Relaxed structures from a DFT study of the reaction O-Ge(OEt)3* + Sb(SiMe3)3 → O-Ge(OEt)2(Sb(SiMe3)2)* + SiMe3(OEt) (ligand swap with a co-reactant; following O-H* + Ge(OEt)4 → O-Ge(OEt)3* + EtOH; the grafted Ge is bonded to one O of the surface) on α-cristobalite SiO2(101) with 4.9 single silanols per nm²

They can include metastable forms and reference structures, such as a clean host or a free molecule. Learned potentials proposed many of the starting structures, and made any amorphous part.

A slab (C15GeH57O67SbSi35), relaxed in r2SCAN+rVV10 with the first 40 atoms held:
176
Lattice="12.8567 0 0 -2.0524 12.6918 0 0 0 30" pbc="T T F"
H 7.08 2.814 6
H 3.353 5.987 6
H -0.375 9.16 6
H 8.755 12.333 6
H 1.73 0.184 6.474
H 10.859 3.357 6.474
H 7.132 6.53 6.474
H 3.405 9.703 6.474
O 5.86 1.102 7.332
O 2.133 4.275 7.332
O 11.262 7.448 7.332
O 7.535 10.621 7.332
Si 6.589 2.542 7.355
Si 2.862 5.715 7.355
Si -0.866 8.888 7.355
Si 8.264 12.061 7.355
Si 2.254 0.295 7.843
O 9.267 0.518 7.774
Si 11.383 3.467 7.843
O 5.539 3.691 7.774
Si 7.656 6.64 7.843
O 1.812 6.864 7.774
Si 3.929 9.813 7.843
O 10.941 10.037 7.774
O 0 2.816 7.898
O 9.129 5.989 7.898
O 5.402 9.162 7.898
O 1.675 12.335 7.898
Si 5.232 0.017 8.345
O 2.383 1.84 8.29
Si 1.505 3.19 8.345
O 11.512 5.013 8.29
Si 10.634 6.363 8.345
O 7.785 8.186 8.29
Si 6.907 9.536 8.345
O 4.058 11.358 8.29
O 7.806 2.577 8.414
O 4.078 5.75 8.414
O 0.351 8.923 8.414
O 9.481 12.096 8.414
Si 9.105 1.721 8.846
Si 5.38 4.891 8.846
Si 10.774 11.239 8.848
O 10.408 2.675 8.864
O 6.679 5.85 8.863
Si 1.651 8.066 8.86
O 2.955 9.02 8.863
O -0.772 12.185 8.867
O 5.247 0.633 9.836
O 1.554 3.818 9.83
O 10.675 7.002 9.825
O 6.922 10.167 9.831
O 8.905 1.151 10.343
O 5.212 4.281 10.33
O 10.499 10.681 10.337
O 1.477 7.518 10.373
O 0.161 2.095 11.226
O 9.236 5.311 11.22
Si 4.617 0.386 11.301
Si 0.915 3.528 11.279
Si 10.021 6.727 11.266
O 5.497 8.523 11.295
Si 6.296 9.929 11.295
O 1.816 11.645 11.311
O -0.13 4.716 11.616
O 8.991 7.914 11.625
O 3.607 1.593 11.653
O 5.298 11.142 11.662
Si 11.072 10.825 11.842
Si 9.451 1.35 11.852
Si 5.709 4.504 11.852
Si 1.949 7.686 11.918
O -0.316 10.173 11.881
O 10.912 0.702 12.025
O 7.181 3.885 12.111
O 3.429 7.081 12.145
O 5.829 6.075 12.19
O 9.587 2.91 12.25
O -1.644 12.37 12.302
O 5.813 0.437 12.396
Si 12.449 1.07 12.352
O 2.061 3.557 12.417
Si 8.725 4.27 12.355
O 11.181 6.717 12.394
Si 4.982 7.435 12.385
O 2.028 9.233 12.384
O 7.483 9.936 12.394
Si 1.161 10.605 12.378
O 8.414 0.601 12.84
Si 3.402 2.729 12.798
O 4.672 3.742 12.82
Si -0.356 5.849 12.75
O 0.912 6.847 12.842
Si 8.785 9.053 12.757
O 10.079 10.016 12.836
Si 5.092 12.294 12.774
O 12.549 1.81 13.797
O 8.929 4.947 13.83
O 1.055 11.307 13.818
O 5.205 8.004 13.891
H 6.414 2.228 14.231
H 9.835 4.907 14.17
O -0.704 5.127 14.172
H 6.124 8.142 14.158
O 8.441 8.341 14.186
O 4.905 11.617 14.23
O 3.15 2.104 14.256
H -0.328 4.248 14.311
H 8.751 7.434 14.295
H 0.455 1.658 14.377
H 1.638 11.129 14.585
H 3.843 1.589 14.705
H 10.722 11.754 14.996
H 3.635 9.29 15.137
H 1.147 8.889 15.231
C 6.38 2.05 15.308
H 9.193 12.486 15.471
O 5.402 0.995 15.558
H 7.374 1.719 15.633
Ge 4.038 12.077 15.684
H 10.464 2.716 15.797
H 4.961 3.596 15.767
H 6.654 4.11 15.777
H 9.513 10.774 15.815
C 9.96 11.772 15.778
H 5.999 9.616 15.927
O 2.675 10.983 15.907
H 6.893 11.943 15.856
C 5.973 3.299 16.046
C 3.042 9.571 16.011
H 2.069 7.681 16.126
C 1.79 8.737 16.1
H 7.607 9.686 16.641
H -0.733 5.292 16.681
C 6.574 10.016 16.764
C 6.5 11.524 16.787
C 10.177 2.68 16.852
H 3.657 9.447 16.906
H 0.132 11.228 16.908
H 9.313 3.338 16.992
H 1.222 8.97 17.001
O 5.157 11.991 17.016
H 9.856 1.658 17.07
H 6.017 3.149 17.126
Sb 0.834 1.938 17.155
Si 10.763 12.221 17.41
H -0.977 10.033 17.589
H 7.085 11.928 17.614
C 11.931 5.041 17.726
H 6.181 9.598 17.693
C -0.637 11.071 17.667
H 4.386 1.564 17.908
Si 11.601 3.211 17.963
H 11.066 5.623 18.06
H -0.063 5.364 18.312
H 3.756 0.063 18.57
H -0.175 11.198 18.648
C 3.927 1.119 18.791
H 3.098 4.313 18.783
H 9.18 10.96 18.84
C 9.568 11.984 18.84
H 8.718 12.665 18.785
Si 2.332 1.991 19.244
H 4.644 1.176 19.617
C 2.684 3.789 19.647
C 11.136 2.957 19.765
H 10.064 12.156 19.797
H 10.993 1.909 20.025
H 10.204 3.49 19.98
H 1.778 4.316 19.954
H 11.906 3.365 20.423
H 3.406 3.863 20.466
H 1.472 0.081 20.591
C 1.596 1.153 20.755
H 0.624 1.566 21.027
H 2.27 1.281 21.609

A slab (C15GeH57O67SbSi35), relaxed in r2SCAN+rVV10 with the first 40 atoms held:
176
Lattice="12.8567 0 0 -2.0524 12.6918 0 0 0 30" pbc="T T F"
H 7.08 2.814 6
H 3.353 5.987 6
H -0.375 9.16 6
H 8.755 12.333 6
H 1.73 0.184 6.474
H 10.859 3.357 6.474
H 7.132 6.53 6.474
H 3.405 9.703 6.474
O 5.86 1.102 7.332
O 2.133 4.275 7.332
O 11.262 7.448 7.332
O 7.535 10.621 7.332
Si 6.589 2.542 7.355
Si 2.862 5.715 7.355
Si -0.866 8.888 7.355
Si 8.264 12.061 7.355
Si 2.254 0.295 7.843
O 9.267 0.518 7.774
Si 11.383 3.467 7.843
O 5.539 3.691 7.774
Si 7.656 6.64 7.843
O 1.812 6.864 7.774
Si 3.929 9.813 7.843
O 10.941 10.037 7.774
O 0 2.816 7.898
O 9.129 5.989 7.898
O 5.402 9.162 7.898
O 1.675 12.335 7.898
Si 5.232 0.017 8.345
O 2.383 1.84 8.29
Si 1.505 3.19 8.345
O 11.512 5.013 8.29
Si 10.634 6.363 8.345
O 7.785 8.186 8.29
Si 6.907 9.536 8.345
O 4.058 11.358 8.29
O 7.806 2.577 8.414
O 4.078 5.75 8.414
O 0.351 8.923 8.414
O 9.481 12.096 8.414
Si 9.109 1.72 8.849
Si 5.378 4.889 8.85
Si 10.773 11.236 8.845
O 10.408 2.679 8.863
O 6.679 5.848 8.865
Si 1.652 8.067 8.859
O 2.955 9.021 8.863
O -0.775 12.185 8.867
O 5.246 0.646 9.832
O 1.527 3.842 9.821
O 10.673 7.02 9.814
O 6.918 10.17 9.831
O 5.201 4.277 10.336
O 10.495 10.644 10.318
O 8.949 1.146 10.351
O 1.486 7.518 10.374
O 0.174 2.113 11.235
O 9.254 5.313 11.199
Si 4.623 0.381 11.298
Si 0.907 3.557 11.279
Si 10.017 6.74 11.253
O 5.524 8.51 11.3
Si 6.304 9.928 11.3
O 1.817 11.642 11.276
O 8.973 7.914 11.617
O 3.601 1.573 11.674
O -0.142 4.728 11.66
O 5.296 11.126 11.682
Si 11.086 10.797 11.814
Si 9.474 1.353 11.869
Si 5.71 4.486 11.858
Si 1.963 7.694 11.915
O -0.302 10.144 11.853
O 10.941 0.732 12.103
O 7.194 3.89 12.092
O 5.82 6.055 12.204
O 3.44 7.088 12.153
O -1.616 12.35 12.223
O 9.589 2.918 12.255
Si 8.736 4.283 12.342
Si 1.168 10.606 12.349
O 5.82 0.427 12.388
Si 12.501 1.058 12.355
O 2.09 3.607 12.377
O 11.183 6.761 12.371
Si 4.997 7.429 12.391
O 2.049 9.243 12.375
O 7.499 9.952 12.392
O 8.429 0.589 12.835
Si 3.389 2.733 12.788
O 4.693 3.7 12.839
Si -0.366 5.893 12.763
O 0.923 6.865 12.842
Si 8.791 9.055 12.753
O 10.098 10.003 12.827
Si 5.098 12.292 12.785
O -0.116 1.713 13.824
O 8.949 4.987 13.802
O 1.07 11.342 13.773
O 5.235 7.997 13.894
H 9.861 4.967 14.128
H 0.784 1.646 14.176
O 3.013 2.129 14.242
O -0.775 5.26 14.207
H 6.156 8.144 14.152
O 8.443 8.347 14.183
H 6.911 2.561 14.309
H 8.748 7.439 14.295
O 4.913 11.63 14.251
H -0.288 4.506 14.557
H 1.577 11.075 14.571
H 3.616 1.486 14.662
H 10.68 11.665 15.014
H 1.226 8.72 15.083
H 3.699 9.188 15.078
C 7.059 2.443 15.382
O 5.172 0.881 15.459
H 7.833 1.687 15.546
H 11.604 0.165 15.649
H 9.153 11.129 15.705
Ge 3.942 12.038 15.653
H 0.94 3.375 15.809
H 7.429 3.39 15.78
O 2.663 10.841 15.827
C 9.962 11.858 15.814
H 5.012 2.845 15.909
C 3.072 9.45 15.932
H 2.126 7.538 16.032
C 1.834 8.589 15.98
C 5.761 2.064 16.051
H 6.107 9.76 16.082
H 6.792 12.151 16.053
H 12.296 2.738 16.501
C 0.318 3.351 16.71
H 3.659 9.333 16.848
H -0.01 4.37 16.937
H 1.227 8.827 16.853
H -0.987 9.547 16.871
H 7.617 9.965 16.969
C 6.554 10.215 16.969
C 6.358 11.713 16.958
H 5.89 1.904 17.126
O 4.965 12.062 17.067
H 3.368 3.862 17.201
Sb 2.185 0.34 17.418
Si 10.788 11.687 17.486
H 10.35 9.265 17.722
C 11.254 9.882 17.708
H 6.838 12.18 17.82
H 6.095 9.777 17.858
Si 1.385 2.686 18.108
C 2.894 3.802 18.183
H 2.595 4.815 18.472
H 11.174 0.463 18.613
H -1.052 9.693 18.632
H 2.955 10.987 18.717
C 9.579 12.188 18.836
H 3.642 3.457 18.897
H 1.539 9.956 18.936
H 8.777 11.446 18.906
C 2.124 10.759 19.389
H 5.015 1.238 19.629
C 0.467 2.809 19.74
Si 1.084 12.29 19.696
H 12.435 2.178 19.763
H 10.054 12.257 19.814
H 0.154 3.843 19.914
H 2.539 10.387 20.33
C 4.265 0.943 20.365
H 1.107 2.513 20.574
H 3.709 1.835 20.66
H -0.847 11.069 20.715
C -0.198 11.895 21.012
H 1.222 0.065 21.233
H 4.793 0.572 21.249
H 0.308 11.604 21.938

A slab (C15GeH57O67SbSi35), relaxed in r2SCAN+rVV10 with the first 40 atoms held:
176
Lattice="12.8567 0 0 -2.0524 12.6918 0 0 0 30" pbc="T T F"
H 7.08 2.814 6
H 3.353 5.987 6
H -0.375 9.16 6
H 8.755 12.333 6
H 1.73 0.184 6.474
H 10.859 3.357 6.474
H 7.132 6.53 6.474
H 3.405 9.703 6.474
O 5.86 1.102 7.332
O 2.133 4.275 7.332
O 11.262 7.448 7.332
O 7.535 10.621 7.332
Si 6.589 2.542 7.355
Si 2.862 5.715 7.355
Si -0.866 8.888 7.355
Si 8.264 12.061 7.355
Si 2.254 0.294 7.843
O 9.266 0.518 7.774
Si 11.383 3.467 7.843
O 5.539 3.691 7.774
Si 7.656 6.64 7.843
O 1.812 6.864 7.774
Si 3.929 9.813 7.843
O 10.942 10.037 7.774
O 0 2.816 7.898
O 9.129 5.989 7.898
O 5.402 9.162 7.898
O 1.675 12.335 7.898
Si 5.232 0.017 8.345
O 2.383 1.84 8.29
Si 1.505 3.19 8.345
O 11.512 5.013 8.29
Si 10.634 6.363 8.345
O 7.785 8.186 8.29
Si 6.907 9.536 8.345
O 4.058 11.358 8.29
O 7.806 2.577 8.414
O 4.078 5.75 8.414
O 0.351 8.923 8.414
O 9.48 12.096 8.414
Si 5.378 4.889 8.849
Si 10.772 11.236 8.845
Si 9.108 1.72 8.851
O 10.407 2.678 8.864
O 6.678 5.849 8.865
Si 1.652 8.067 8.858
O 2.955 9.022 8.863
O -0.775 12.185 8.867
O 5.253 0.648 9.831
O 1.526 3.845 9.819
O 10.673 7.016 9.816
O 6.909 10.176 9.83
O 5.202 4.269 10.331
O 10.493 10.64 10.317
O 8.949 1.145 10.354
O 1.493 7.513 10.371
O 0.168 2.117 11.225
O 9.251 5.311 11.206
Si 4.621 0.385 11.293
Si 0.903 3.56 11.278
Si 10.017 6.737 11.254
O 5.52 8.513 11.296
Si 6.299 9.932 11.302
O 1.811 11.648 11.26
O 8.976 7.915 11.613
O 3.6 1.58 11.663
O -0.144 4.731 11.663
O 5.289 11.123 11.704
Si 11.085 10.796 11.811
Si 9.469 1.349 11.875
Si 5.71 4.483 11.852
Si 1.969 7.696 11.911
O -0.303 10.142 11.85
O 10.939 0.732 12.107
O 7.191 3.883 12.095
O 5.826 6.053 12.182
O 3.445 7.093 12.162
O -1.618 12.351 12.213
Si 12.501 1.061 12.346
O 9.586 2.914 12.262
Si 8.733 4.278 12.347
Si 1.17 10.61 12.335
O 5.809 0.429 12.394
O 2.086 3.606 12.377
O 11.181 6.759 12.374
Si 5.006 7.426 12.385
O 2.052 9.248 12.361
O 7.5 9.952 12.388
Si 8.792 9.056 12.748
O 8.42 0.587 12.839
Si 3.388 2.734 12.783
O 4.688 3.707 12.836
Si -0.363 5.898 12.766
O 0.926 6.87 12.838
O 10.097 10.006 12.828
Si 5.085 12.295 12.801
O -0.103 1.709 13.814
O 8.942 4.98 13.81
O 1.089 11.355 13.754
O 5.268 7.979 13.89
H 9.852 4.956 14.14
H 6.194 8.104 14.141
H 0.805 1.671 14.154
O 3.018 2.124 14.233
O -0.764 5.277 14.215
O 8.439 8.341 14.175
H 6.743 2.522 14.327
H 8.759 7.438 14.288
O 4.884 11.649 14.273
H -0.24 4.569 14.608
H 1.553 11.052 14.565
H 3.596 1.462 14.655
H 10.08 12.113 14.791
H 1.226 8.675 14.942
H 3.697 9.183 14.968
C 6.962 2.393 15.388
H -1.047 9.712 15.426
H 7.752 1.642 15.491
H 8.698 11.25 15.452
O 5.095 0.813 15.578
C 9.501 11.95 15.7
Ge 3.896 11.979 15.685
H 7.351 3.338 15.771
H 2.169 7.439 15.768
C 1.848 8.482 15.817
C 3.062 9.373 15.834
O 2.627 10.763 15.821
H 5.964 9.741 15.872
H 11.112 0.217 15.981
H 12.337 2.855 15.975
H 1.13 3.505 15.982
C 5.716 1.993 16.142
H 4.95 2.769 16.067
H 10.367 8.956 16.106
H 6.752 12.097 16.145
C 11.234 9.58 16.345
C 0.24 3.334 16.596
H 1.242 8.621 16.712
H 3.653 9.208 16.74
H 7.5 9.79 16.726
C 6.447 10.065 16.795
H -0.142 4.3 16.942
Si 10.633 11.228 17.005
C 6.294 11.559 16.978
H -1.003 9.041 17.063
O 4.913 11.941 17.105
Sb 1.841 0.137 17.175
H 5.928 1.816 17.2
H 6.003 9.527 17.635
H 6.775 11.894 17.901
Si 0.683 2.257 18.072
H 11.201 1.507 18.475
H 2.833 3.421 18.52
H 1.812 10.032 18.474
H 8.899 10.227 18.478
C 9.737 10.914 18.628
H 5.17 0.005 18.891
C 11.977 1.986 19.077
C 1.927 3.223 19.097
H 9.349 11.83 19.075
H 0.247 9.629 19.191
C 1.15 10.23 19.319
H 11.584 2.948 19.421
H 1.499 4.187 19.39
H 10.412 10.45 19.35
Si 0.773 12.064 19.428
H 4.321 1.366 19.636
C 4.45 0.283 19.665
H 12.157 1.362 19.954
H 2.22 2.699 20.008
H 1.652 9.891 20.23
H 4.89 0.024 20.634
H -1.292 11.885 20.829
C -0.321 12.373 20.925
H 1.554 0.745 21.088
H 0.167 11.978 21.822

A slab (C10GeH43O66SbSi34), relaxed in r2SCAN+rVV10 with the first 40 atoms held:
155
Lattice="12.8567 0 0 -2.0524 12.6918 0 0 0 30" pbc="T T F"
H 7.08 2.814 6
H 3.353 5.987 6
H -0.375 9.16 6
H 8.755 12.333 6
H 1.73 0.184 6.474
H 10.859 3.357 6.474
H 7.132 6.53 6.474
H 3.405 9.703 6.474
O 5.86 1.102 7.332
O 2.133 4.275 7.332
O 11.262 7.448 7.332
O 7.535 10.621 7.332
Si 6.589 2.542 7.355
Si 2.862 5.715 7.355
Si -0.866 8.888 7.355
Si 8.264 12.061 7.355
Si 2.254 0.295 7.843
O 9.267 0.518 7.774
Si 11.383 3.467 7.843
O 5.539 3.691 7.774
Si 7.656 6.64 7.843
O 1.812 6.864 7.774
Si 3.929 9.813 7.843
O 10.941 10.037 7.774
O 0 2.816 7.898
O 9.129 5.989 7.898
O 5.402 9.162 7.898
O 1.675 12.335 7.898
Si 5.232 0.017 8.345
O 2.383 1.84 8.29
Si 1.505 3.19 8.345
O 11.512 5.013 8.29
Si 10.634 6.363 8.345
O 7.785 8.186 8.29
Si 6.907 9.536 8.345
O 4.058 11.358 8.29
O 7.806 2.577 8.414
O 4.078 5.75 8.414
O 0.351 8.923 8.414
O 9.481 12.096 8.414
Si 9.11 1.721 8.848
Si 5.378 4.89 8.847
Si 10.774 11.236 8.846
O 10.407 2.681 8.862
O 6.678 5.849 8.864
Si 1.65 8.067 8.858
O 2.955 9.018 8.863
O -0.775 12.187 8.867
O 5.249 0.642 9.832
O 1.535 3.831 9.824
O 10.683 7.006 9.82
O 6.899 10.163 9.838
O 5.197 4.278 10.33
O 10.505 10.647 10.323
O 8.966 1.146 10.35
O 1.462 7.522 10.369
O 0.119 2.139 11.244
O 9.182 5.36 11.203
Si 4.614 0.399 11.296
Si 0.884 3.567 11.27
Si 9.998 6.758 11.251
O 5.476 8.552 11.341
Si 6.286 9.953 11.316
O 1.813 11.659 11.3
O 3.591 1.606 11.632
O -0.148 4.762 11.612
O 8.987 7.966 11.58
O 5.312 11.18 11.7
Si 11.079 10.817 11.824
Si 9.459 1.396 11.871
Si 5.682 4.508 11.854
Si 1.936 7.705 11.91
O -0.307 10.174 11.892
O 7.156 3.895 12.116
O 3.405 7.073 12.128
O 10.913 0.768 12.17
O 9.582 2.97 12.217
O 5.803 6.08 12.181
O -1.638 12.378 12.213
Si 8.696 4.311 12.34
O 5.795 0.46 12.4
Si 12.482 1.08 12.372
O 2.039 3.587 12.4
O 11.143 6.74 12.395
Si 4.952 7.437 12.396
O 2.044 9.253 12.362
O 7.484 9.956 12.405
Si 1.17 10.622 12.378
Si -0.382 5.893 12.749
Si 8.79 9.07 12.749
O 8.385 0.68 12.837
Si 3.367 2.738 12.772
O 4.641 3.743 12.825
O 0.885 6.891 12.84
O 10.08 10.041 12.836
Si 5.083 12.34 12.808
O 8.901 4.995 13.811
O 1.056 11.324 13.814
O -0.085 1.71 13.851
O 5.13 7.958 13.921
H 0.836 1.657 14.149
O 3.042 2.085 14.215
H 9.795 4.915 14.173
O -0.725 5.179 14.176
H 8.742 7.384 14.213
H 6.03 8.125 14.227
O 8.484 8.312 14.159
O 4.931 11.705 14.28
H 6.314 2.532 14.38
H -0.274 4.35 14.366
H 1.697 11.298 14.557
H 7.692 11.604 14.58
H 3.742 1.565 14.661
H 3.316 9.507 14.716
H 9.091 2.024 14.875
H 9.368 12.089 14.867
H 10.785 2.309 15.269
O 5.311 1.072 15.446
C 6.124 2.265 15.424
C 8.442 11.769 15.355
H 0.934 9.212 15.479
C 9.809 2.056 15.695
H 4.468 3.613 15.726
C 3.013 9.71 15.745
H 6.134 9.566 15.836
H 8.639 10.817 15.85
Ge 4.135 12.241 15.79
H 7.095 2.061 15.892
O 2.742 11.126 15.895
H 1.961 7.865 15.981
H 6.057 4.291 16.1
C 1.774 8.932 16.116
C 5.441 3.39 16.164
H 9.511 2.849 16.385
H 3.85 9.426 16.389
Si 9.973 0.404 16.555
H 7.548 8.897 16.631
C 6.475 9.061 16.741
H 5.986 8.084 16.789
H 5.305 3.131 17.215
H 1.496 9.112 17.156
H 12.206 0.836 17.477
Sb 5.701 12.584 17.845
C 11.24 0.579 17.925
Si 6.113 10.059 18.289
H 9.322 12.352 18.497
H 10.972 1.376 18.621
H 3.668 9.615 18.621
H 8.508 10.215 18.952
C 4.586 9.437 19.182
H 4.668 8.36 19.361
C 7.577 9.948 19.454
H 7.677 8.917 19.806
H 4.483 9.932 20.149
H 7.462 10.59 20.329

A slab (C10GeH43O66SbSi34), relaxed in r2SCAN+rVV10 with the first 40 atoms held:
155
Lattice="12.8567 0 0 -2.0524 12.6918 0 0 0 30" pbc="T T F"
H 7.08 2.814 6
H 3.353 5.987 6
H -0.375 9.16 6
H 8.755 12.333 6
H 1.73 0.184 6.474
H 10.859 3.357 6.474
H 7.132 6.53 6.474
H 3.405 9.703 6.474
O 5.86 1.102 7.332
O 2.133 4.275 7.332
O 11.262 7.448 7.332
O 7.535 10.621 7.332
Si 6.589 2.542 7.355
Si 2.862 5.715 7.355
Si -0.866 8.888 7.355
Si 8.264 12.061 7.355
Si 2.254 0.295 7.843
O 9.267 0.518 7.774
Si 11.383 3.467 7.843
O 5.539 3.691 7.774
Si 7.656 6.64 7.843
O 1.812 6.864 7.774
Si 3.929 9.813 7.843
O 10.941 10.037 7.774
O 0 2.816 7.898
O 9.129 5.989 7.898
O 5.402 9.162 7.898
O 1.675 12.335 7.898
Si 5.232 0.017 8.345
O 2.383 1.84 8.29
Si 1.505 3.19 8.345
O 11.512 5.013 8.29
Si 10.634 6.363 8.345
O 7.785 8.186 8.29
Si 6.907 9.536 8.345
O 4.058 11.358 8.29
O 7.806 2.577 8.414
O 4.078 5.75 8.414
O 0.351 8.923 8.414
O 9.481 12.096 8.414
Si 9.11 1.722 8.849
Si 5.378 4.892 8.849
Si 10.778 11.236 8.848
O 10.407 2.681 8.862
O 6.679 5.85 8.863
Si 1.646 8.065 8.851
O 2.954 9.016 8.865
O -0.775 12.191 8.866
O 5.249 0.637 9.831
O 1.542 3.836 9.822
O 10.678 7.014 9.818
O 6.888 10.163 9.842
O 5.205 4.295 10.34
O 1.416 7.489 10.341
O 10.552 10.646 10.331
O 8.971 1.147 10.353
O 0.131 2.14 11.233
O 9.191 5.366 11.206
Si 4.617 0.41 11.297
Si 0.889 3.571 11.266
Si 10.004 6.765 11.254
Si 6.288 9.957 11.33
O 1.814 11.671 11.336
O 5.483 8.555 11.359
O 3.595 1.623 11.61
O -0.152 4.756 11.609
O 8.995 7.971 11.599
O 5.317 11.182 11.739
Si -1.747 10.826 11.84
Si 9.469 1.403 11.873
Si 5.692 4.523 11.866
Si 1.941 7.661 11.863
O 3.404 6.999 11.999
O -0.279 10.188 11.973
O 7.165 3.906 12.124
O 10.926 0.776 12.173
O 9.591 2.977 12.214
O 5.814 6.092 12.217
O -1.618 12.39 12.22
Si 8.705 4.319 12.345
O 2.091 9.212 12.28
O 5.807 0.491 12.387
Si 12.495 1.088 12.367
O 2.042 3.594 12.399
O 11.158 6.748 12.389
Si 4.913 7.427 12.377
O 7.494 9.959 12.411
Si 1.234 10.581 12.396
Si -0.375 5.891 12.744
O 8.402 0.686 12.846
Si 3.376 2.748 12.758
O 4.647 3.75 12.829
O 0.902 6.875 12.83
Si 8.806 9.081 12.763
O 10.089 10.062 12.837
Si 5.083 12.369 12.817
O -0.064 1.725 13.844
O 8.919 5.002 13.815
O 4.918 7.954 13.905
O 1.255 11.191 13.886
H 0.865 1.688 14.122
O 3.051 2.059 14.189
H 9.822 4.949 14.159
O -0.727 5.179 14.171
H 8.701 7.401 14.228
O 8.54 8.351 14.193
H 5.733 8.289 14.29
O 4.89 11.77 14.301
H -0.282 4.346 14.359
H 1.969 11.014 14.531
H 3.766 1.51 14.575
H 7.699 11.614 14.554
H 9.392 12.035 14.829
H 9.121 2.051 14.901
H 6.185 3.562 14.894
H 10.855 2.258 15.154
C 8.459 11.75 15.325
O 5.283 1.123 15.469
C 9.905 2.056 15.659
H 6.696 9.489 15.838
H 8.629 10.79 15.816
Ge 4.213 12.349 15.827
C 6.349 3.267 15.93
H 7.356 2.857 16.017
O 2.955 11.08 16.015
H 4.953 9.287 16.124
H 0.632 9.816 16.243
H 4.313 2.69 16.331
C 5.315 2.255 16.36
H 9.703 2.867 16.361
Si 10.054 0.409 16.524
H 6.292 4.159 16.558
C 5.946 9.16 16.56
H 6.098 8.091 16.745
H 1.341 12.146 16.769
C 1.974 11.292 17.041
C 1.144 10.037 17.18
H 12.319 0.771 17.391
H 5.5 1.92 17.388
H 1.774 9.185 17.438
C 11.358 0.546 17.865
Sb 5.8 12.662 17.866
H 0.392 10.167 17.962
H 2.474 11.535 17.989
Si 6.085 10.095 18.165
H 8.574 10.038 18.258
H 9.422 12.314 18.433
H 11.134 1.352 18.566
H 3.748 9.689 18.897
C 7.762 9.811 18.952
H 7.853 8.758 19.233
C 4.736 9.535 19.335
H 4.842 8.466 19.543
H 7.904 10.411 19.853
H 4.772 10.07 20.286

A slab (C10GeH43O66SbSi34), relaxed in r2SCAN+rVV10 with the first 40 atoms held:
155
Lattice="12.8567 0 0 -2.0524 12.6918 0 0 0 30" pbc="T T F"
H 7.08 2.814 6
H 3.353 5.987 6
H -0.375 9.16 6
H 8.755 12.333 6
H 1.73 0.184 6.474
H 10.859 3.357 6.474
H 7.132 6.53 6.474
H 3.405 9.703 6.474
O 5.86 1.102 7.332
O 2.133 4.275 7.332
O 11.262 7.448 7.332
O 7.535 10.621 7.332
Si 6.589 2.542 7.355
Si 2.862 5.715 7.355
Si -0.866 8.888 7.355
Si 8.264 12.061 7.355
Si 2.254 0.295 7.843
O 9.267 0.518 7.774
Si 11.383 3.467 7.843
O 5.539 3.691 7.774
Si 7.656 6.64 7.843
O 1.812 6.864 7.774
Si 3.929 9.813 7.843
O 10.941 10.037 7.774
O 0 2.816 7.898
O 9.129 5.989 7.898
O 5.402 9.162 7.898
O 1.675 12.335 7.898
Si 5.232 0.017 8.345
O 2.383 1.84 8.29
Si 1.505 3.19 8.345
O 11.512 5.013 8.29
Si 10.634 6.363 8.345
O 7.785 8.186 8.29
Si 6.907 9.536 8.345
O 4.058 11.358 8.29
O 7.806 2.577 8.414
O 4.078 5.75 8.414
O 0.351 8.923 8.414
O 9.481 12.096 8.414
Si 9.11 1.721 8.85
Si 5.377 4.889 8.846
Si 10.774 11.236 8.847
O 10.407 2.681 8.862
O 6.678 5.848 8.864
Si 1.652 8.067 8.859
O 2.954 9.022 8.862
O -0.775 12.187 8.866
O 5.25 0.646 9.828
O 1.53 3.834 9.822
O 10.681 7.013 9.818
O 6.885 10.176 9.832
O 5.191 4.264 10.323
O 10.508 10.648 10.325
O 8.964 1.154 10.356
O 1.491 7.516 10.373
O 9.186 5.364 11.199
Si 9.994 6.766 11.248
Si 4.601 0.419 11.288
O 0.115 2.149 11.251
Si 0.877 3.578 11.269
O 5.453 8.576 11.335
Si 6.265 9.977 11.309
O 1.786 11.685 11.298
O 3.581 1.633 11.603
O -0.156 4.775 11.606
O 8.975 7.97 11.575
O 5.297 11.206 11.703
Si 5.677 4.51 11.845
Si 11.068 10.823 11.832
Si 9.449 1.406 11.881
Si 1.943 7.717 11.92
O -0.316 10.188 11.92
O 7.154 3.908 12.109
O 5.796 6.087 12.138
O 10.904 0.78 12.183
O 9.576 2.979 12.229
O 3.411 7.107 12.202
O -1.656 12.384 12.221
Si 8.693 4.323 12.34
O 2.037 9.272 12.347
O 5.778 0.489 12.394
Si 12.474 1.092 12.382
O 2.036 3.615 12.394
O 11.139 6.757 12.391
Si 4.974 7.451 12.403
O 7.474 9.973 12.386
Si 1.168 10.642 12.382
Si -0.388 5.906 12.744
Si 8.768 9.079 12.737
O 8.374 0.695 12.847
Si 3.359 2.751 12.757
O 4.637 3.751 12.826
O 0.878 6.905 12.837
O 10.067 10.036 12.836
Si 5.061 12.367 12.812
O 8.903 5.015 13.808
O 1.106 11.349 13.821
O -0.08 1.724 13.856
O 5.262 7.952 13.92
H 0.85 1.687 14.132
H 6.192 8.099 14.145
O 8.418 8.319 14.141
O 3.01 2.065 14.181
H 9.807 4.963 14.151
O -0.735 5.19 14.169
H 8.718 7.406 14.223
H -0.318 4.34 14.345
O 4.888 11.73 14.277
H 6.487 2.837 14.363
H 7.645 11.805 14.412
H 3.446 9.5 14.502
H 3.651 1.433 14.568
H 1.7 11.197 14.588
H 9.338 11.8 14.911
H 9.66 2.039 15.159
H 1.102 8.947 15.236
C 8.313 11.623 15.253
C 6.67 2.745 15.433
O 5.092 0.886 15.536
H 2.225 7.62 15.545
C 3.149 9.547 15.549
H 8.23 10.573 15.536
H 7.553 2.119 15.576
H 6.897 3.736 15.831
C 1.971 8.645 15.823
Ge 4.082 12.146 15.812
H 11.257 2.041 15.892
O 2.787 10.908 15.882
H 4.596 2.793 16.019
C 10.197 1.861 16.093
C 5.469 2.146 16.124
H 4.016 9.239 16.14
H 6.186 9.003 16.304
Si 10.019 0.088 16.665
H 9.852 2.585 16.834
H 1.696 8.664 16.879
H 5.656 2.01 17.195
H 7.687 9.071 17.219
C 6.615 8.881 17.298
H 6.483 7.836 17.597
H 12.239 0.034 17.715
Sb 5.657 12.496 17.861
C 9.183 12.456 18.057
H 3.365 9.673 18.252
H 9.204 11.4 18.33
Si 5.83 10.008 18.571
H 11.02 0.346 18.955
C 4.097 9.469 19.033
H 4.078 8.396 19.247
H 3.773 9.997 19.932
H 7.901 10.34 19.942
C 6.879 10.005 20.125
H 6.93 8.987 20.524
H 6.448 10.644 20.898
